First-principles data

In2SeS (space group Pmn21), (110) surface, 7.6 Å film
functional: HSE12
calculated bandgap: 1.66 eV

(010) orthorhombic SnCuNb surface (space group No. 62), 3.9 Å thin film
functional: optB88-vdW
workfunction: 4.24 eV

KFeMo2O8 (space group P-3m1)
functional: r2SCAN+rVV10
largest local magnetic moment (spin contribution): 4.088 μ_B

(110) tetragonal CrTa₃ surface (space group No. 123), 8.9 Å thin film
functional: HISS+SOC
calculated bandgap: 0.00 eV

tetragonal Ti₂CoGe₂ (space group No. 127)
functional: HSE
calculated bandgap: 0.00 eV

FeSi-type RuSi (space group P213), Y substituting for Ru, 1 in 16
functional: TPSS
calculated E_LUMO − E_HOMO: 0.000 eV

rhombohedral La₃SeO₃ (space group No. 148), Laᵢ× defect, supercell size: 28 atoms
functional: MS-PBEl
remark: doubtful: the moment doesn't fit the electron count, so bands are partly filled on this k-mesh
net μ_spin per cell: 1.56 μ_B
largest local magnetic moment (spin contribution): 0.396 μ_B

Mg7Sc (space group Fm-3m), Hf substituting for Sc, 1 in 8
functional: optB88-vdW
remark: doubtful: it includes the strain energy of another functional's geometry
energy of substitution: 0.63 eV

Sn4Ge2S3Te3 (space group Pm), Sb substituting for Te (next to 6 Sn), 1 in 6
functional: HSE
remark: doubtful: the cell isn't fully relaxed
calculated E_LUMO − E_HOMO: 0.000 eV

trigonal Fe₂TiBa₃O₉ (space group No. 164), Liᵢ× defect, supercell size: 30 atoms
functional: r²SCAN
max. displacement of host atoms: 0.361 Å

monoclinic cesium tetrachloromanganate(II) (Cs₂MnCl₄) (space group No. 12), Fe_{Mn} defect, on 1 of 4 sublattice sites
functional: HSE
calculated E_LUMO − E_HOMO: 3.759 eV
net μ_spin per cell: 1 μ_B
largest local magnetic moment (spin contribution): 4.513 μ_B

(112̄0) rhombohedral CuGeAsSe surface (space group No. 160), 3.9 Å thin film
functional: vdW-DF2
E_vac − E_VBM: 5.26 eV

rhombohedral Al₃Sc₅N₈ (space group No. 166), As_{N} defect (site 3 of 4), 3.12% As doping
functional: r²SCAN
calculated widest gap in the density of states around EF: 0.264 eV
calculated E_LUMO − E_HOMO: 0.264 eV

tetragonal AlCu₂Pt₄Ru (space group No. 123), V_{Cu}× defect (next to 8 Pt and 4 Ru), supercell size: 32 atoms
functional: r²SCAN
DOS within ~0.4 eV of EF: 0.870 states/eV per atom

B2 InPd, Fe_{Pd} defect, 25% Fe doping
functional: GGA-PBEsol
lattice parameter along the a axis: 3.223 Å
mean distance between the dopant and its 8 nearest neighbours: 2.791 Å
change in cell volume per atom: -2.248 %

orthorhombic ZnMgO₂ (space group No. 51)
functional: MACE-MPA-0 (machine-learned potential)
volume: 9.9 Å^3/atom